Simulation summary

orthorhombic Mo2Nb (space group Fmmm, #69), point defect Ta_{Nb}, 25% Ta
functional: PBE
length of lattice vector a: 3.207 Å
unit cell dimension b: 4.560 Å
lattice constant c: 13.53 Å
mean dopant–neighbour distance over the 8 closest atoms: 2.795 Å
ΔV/V (per-atom volumes): 0.181 %

hexagonal Cd2Y (space group P6/mmm, #191)
functional: PBE
length of lattice vector a: 4.948 Å
lattice constant c: 3.502 Å
theoretical density: 7.016 g/cm3
mean nearest-neighbour distance: 3.022 Å
shortest interatomic distance: 2.857 Å

TiPt3Si4 (space group Pm), Ga substituting for Si (site 2 of 4), 1 in 16
functional: r²SCAN
length of lattice vector a: 5.554 Å
unit cell dimension b: 3.572 Å
lattice constant c: 6.196 Å
mean dopant–neighbour distance over the 8 closest atoms: 2.664 Å
ΔV/V (per-atom volumes): 0.521 %

tetragonal Ca2Ge (dicalcium germanide) (space group I4/mmm, #139), point defect K_{Ca}, under +1.5% of biaxial strain in the (001) plane, 1 in 16
functional: PBE
length of lattice vector a: 5.174 Å
lattice constant c: 7.226 Å
mean dopant–neighbour distance over the 4 closest atoms: 3.267 Å
ΔV/V (per-atom volumes): 0.586 %

cubic IrSi (iridium monosilicide) (space group P213, #198)
functional: r²SCAN
length of lattice vector a: 4.740 Å
theoretical density: 13.74 g/cm3
mean nearest-neighbour distance: 2.469 Å
shortest interatomic distance: 2.469 Å
observed: IrSi (Pnma): density = 13.1 g/cm³

AgCdVO4 (space group Pnma), Cu substituting for Ag, 1 in 4
functional: PBE
length of lattice vector a: 10.06 Å
unit cell dimension b: 7.024 Å
lattice constant c: 5.453 Å
mean dopant–neighbour distance over the 4 closest atoms: 2.187 Å
ΔV/V (per-atom volumes): -1.475 %

orthorhombic GePdPtSi (space group Pmc21, #26)
functional: PBEsol
length of lattice vector a: 3.579 Å
unit cell dimension b: 6.086 Å
lattice constant c: 5.629 Å
theoretical density: 10.89 g/cm3
mean nearest-neighbour distance: 2.458 Å
shortest interatomic distance: 2.432 Å

Zr2Fe3Ga (space group P63/mmc), Zn substituting for Ga, 1 in 6
functional: PBEsol
length of lattice vector a: 4.947 Å
lattice constant c: 8.053 Å
mean dopant–neighbour distance over the 6 closest atoms: 2.499 Å
ΔV/V (per-atom volumes): -0.168 %

tetragonal AlCr4CuS8 (space group I-4m2, #119), point defect Cd_{Cr}, 1 in 8
functional: PBE
length of lattice vector a: 7.102 Å
lattice constant c: 10.03 Å
mean dopant–neighbour distance over the 6 closest atoms: 2.620 Å
ΔV/V (per-atom volumes): 2.270 %

trigonal HfN3Zr2 (space group P-3m1, #164), point defect O_{N} (next to 3 Hf and 3 Zr), 1 in 12
functional: PBEsol
length of lattice vector a: 3.205 Å
lattice constant c: 7.871 Å
mean dopant–neighbour distance over the 6 closest atoms: 2.324 Å
ΔV/V (per-atom volumes): 0.074 %

monoclinic Pt3Si4Zr (space group Pm, #6)
functional: r²SCAN
length of lattice vector a: 5.701 Å
unit cell dimension b: 3.648 Å
lattice constant c: 6.245 Å

Al3As2Sb (space group Imm2), Sn substituting for Sb, 1 in 5
functional: PBEsol
length of lattice vector a: 4.057 Å
unit cell dimension b: 12.44 Å
lattice constant c: 5.915 Å
mean dopant–neighbour distance over the 4 closest atoms: 2.632 Å
ΔV/V (per-atom volumes): 0.015 %

monoclinic ordered CoGe0.5Si0.5 (space group P21, #4)
functional: LDA
length of lattice vector a: 4.445 Å
unit cell dimension b: 4.446 Å
lattice constant c: 4.456 Å
theoretical density: 8.244 g/cm3
mean nearest-neighbour distance: 2.306 Å
cell angle beta (conventional cell): 90.52 deg

orthorhombic Mo2NbS8W (space group Pmm2, #25)
functional: PBE+D3(BJ)
length of lattice vector a: 3.189 Å
unit cell dimension b: 11.95 Å
lattice constant c: 5.530 Å

rhombohedral Au2Ge2MgTi (space group R3m, #160)
functional: PBEsol
length of lattice vector a: 4.287 Å
lattice constant c: 21.25 Å

InAlSb2 (space group Pmm2)
functional: PBE
length of lattice vector a: 5.504 Å
unit cell dimension b: 5.806 Å
lattice constant c: 3.256 Å